DFT results

## Ce<sub>2</sub>NOCl (space group P3m1, trigonal)
SevenNet-l3i5 (machine-learned potential) results
lowest q = 0 optical phonon frequency ν<sub>opt</sub> (minus sign if imaginary): 95.89 cm⁻¹

## V<sub>3</sub>ZnN<sub>2</sub> (space group P6<sub>3</sub>/mmc, hexagonal)
r2SCAN meta-GGA results
atomic volume: 11 Å^3/atom

## Ta<sub>3</sub>NbFe<sub>4</sub>Co<sub>4</sub>Ga<sub>4</sub> (space group P-43m, cubic), (111) plane strained biaxially by -1.5%
PET-OMat-S (machine-learned potential) results
E(ε) − E(0): 7.422 meV per atom
average in-plane stress (σ<sub>xx</sub> + σ<sub>yy</sub>)/2 (tensile > 0): -6.191 GPa

## YTaN<sub>2</sub>O (space group Fmmm, orthorhombic)
r2SCAN meta-GGA results
atomic volume: 12 Å^3/atom

## Zr<sub>4</sub>CN (space group I-4m2, tetragonal)
DFT (PBEsol) results
DOS near E<sub>F</sub> (about ±0.2 eV): 0.566 states/eV per atom

## ferric selenide (Fe<sub>2</sub>Se<sub>3</sub>) (space group R-3, rhombohedral), ferromagnetic
OFR2 results
DOS near E<sub>F</sub> (about ±0.4 eV): 0.984 states/eV per atom
spin polarization ratio near the Fermi energy: -28.44 %
largest on-site spin moment: 1.718 μ_B

## Ba<sub>2</sub>SrAl<sub>2</sub>As<sub>4</sub> (space group C2/m, monoclinic)
PET-MAD-S 1.6 (machine-learned potential) results
compression modulus: 38 GPa

## Zr<sub>4</sub>MoGa<sub>3</sub> (space group I4/mcm, tetragonal), 4 GPa
r2SCAN meta-GGA results
relative volume variation: -2.844 %

## Li<sub>5</sub>HF<sub>4</sub> (space group R-3m, rhombohedral), (0001) plane strained biaxially by +3%
DD-RSH-CAM results
remark: doubtful: the k-mesh, or the interpolation on it, may be too coarse
calculated band-gap energy: 9.1 eV

## BeSnPBi (space group Cc)
HSE06 hybrid DFT results
Debye temperature from elastic constants: 287.0 K

## Cr<sub>3</sub>Re<sub>4</sub> (space group I4/mmm, tetragonal)
optPBE-vdW results
DOS near E<sub>F</sub> (about ±0.2 eV): 1.094 states/eV per atom

## In<sub>5</sub>Ga<sub>3</sub>Te<sub>8</sub> (space group P3m1, trigonal)
rSCAN results
calculated direct band gap: 0.678 eV

## α-oxygen (O), (100) plane strained biaxially by -4.5%
rVV10 results
largest on-site spin moment: 0.645 μ_B
E(ε) − E(0): 2.289 meV per atom
average in-plane stress (σ<sub>xx</sub> + σ<sub>yy</sub>)/2 (tensile > 0): -0.548 GPa

## TiAgAl<sub>3</sub> (space group P3m1, trigonal), 15 GPa
OFR2 results
DOS near E<sub>F</sub> (about ±0.2 eV): 0.556 states/eV per atom

## CuMn<sub>2</sub>NbO<sub>6</sub> (space group R3, rhombohedral)
HSE12 results
calculated band-gap energy: 2.3 eV

## Zr<sub>2</sub>VS<sub>2</sub>Se<sub>4</sub> (space group P3m1, trigonal)
r²SCAN+D3(BJ) results
magnetization M: 0.1 Bohr magnetons per atom